Simulation summary

Compound  System  Method  Remark  Core-level Zn 2p3/2 binding-energy shift (relative to the substrate's own line) [eV]
amorphous InGaZnO4 with 6.9 OH per nm²  surface Zn atom (bonded to 3 O, and to Cl of the adsorbate; 0.8 Å below the adsorbate-free surface's top heavy atom) beside intact adsorbed Si2Cl6, coverage 0.86 per nm²  PBEsol ΔSCF on r2SCAN+rVV10 geometries  its lab check passed, but had no case like this; one small patch, and a learned potential made the glass; the surface is metastable, as it has a lower form; at best metastable, as a reacted form is lower; a bond of the surface opens  0.85